Calculated properties

[DFT-PBEsol] InAgLi2Cl6 (R3, rhombohedral), Hg atom occupying an In lattice site (Hg_In), 1 of 4 replaced (remark: doubtful): net spin moment of the cell = 0.402 μB, largest spin moment on one atom = 0.053 μB
[DFT-HSE06] strontium pyroniobate (C2/m, monoclinic), neutral vacancy on the O sublattice (V_O) (2-fold site), 33-atom host supercell: mean outward shift of the defect site's first shell of neighbours = -0.336 Å, largest shift of a host atom = 0.395 Å